At the hybrid DFT (HSE06) level, Ga2Au2Ba (space group I4/mmm) shows a calculated band gap of 0.00 eV.

According to DFT (r2SCAN), La4Ir4Zn3Pd (space group P2/m) has a calculated band gap of 0.00 eV.

At the hybrid DFT (HSE06) level, the (110) surface of PtAg (space group P4/nmm) (5.9 Å film) shows a calculated band gap of 0.00 eV.

At the hybrid DFT (HSE06) level, AlGa4PSb4(11-20) surface (space group R3m) (6.4 Å thick) shows a calculated band gap of 0.65 eV.

At the DFT (LDA) level, a (001) film of ZrNb2Mo2 (about 9 Å thick (on the ordered crystal's own axes)) shows a calculated band gap of 0.00 eV.

According to hybrid DFT (HSE06), TlGdSe2(11-20) surface (space group R-3m) (4.1 Å thick) has a calculated band gap of 2.75 eV.

At the LDA+U level, a sheet of CuO2 (space group R-3m) (4 layers) shows a calculated band gap of 0.00 eV.

At the HSE12s level, Sn3Pd2Ca3(0 1 0) surface (space group C2/m) (6.9 Å thick) shows a calculated band gap of 0.00 eV.

According to hybrid DFT (HSE06), Al5As3Se3 (space group Pmm2) has a calculated band gap of 2.12 eV.

At the DFT-PBEsol level, BiIn2NiPd(11-20) surface (space group P3m1) (6.7 Å thick) shows a calculated band gap of 0.00 eV.

At the hybrid DFT (HSE06) level, PtCuGa4 (space group P4/mmm) shows a calculated band gap of 0.00 eV.

According to rev-vdW-DF2, ZnMgSr2(1 1 0) surface (space group P4/mmm) (8.2 Å thick) has a calculated band gap of 0.00 eV.

At the HSEsol level, the (101) surface of Ti4SiBi2 (space group I4/mcm) (8.9 Å film) shows a calculated band gap of 0.00 eV.

According to rMS-RPBEl, the (11-20) surface of CaAu2AgAl2 (space group P-3m1) (4.4 Å film) has a calculated band gap of 0.00 eV.

At the hybrid DFT (HSE06) level, Co2Ge3(0 1 0) surface (space group C2/c) (7.4 Å thick) shows a calculated band gap of 0.00 eV.

At the r2SCAN+D3(BJ)-ATM level, the (110) surface of Ag2In2GeO6 (space group C2/m) (9.4 Å film) shows a calculated band gap of 0.97 eV.